rev-vdW-DF2 predicts that Rh(CO)₂* dissociation into Rh(CO)* and CO* on Rh(100) (remark: this method missed its lab check; an earlier saddle may be higher) has an activation barrier from the adsorbed reactant of 0.18 eV.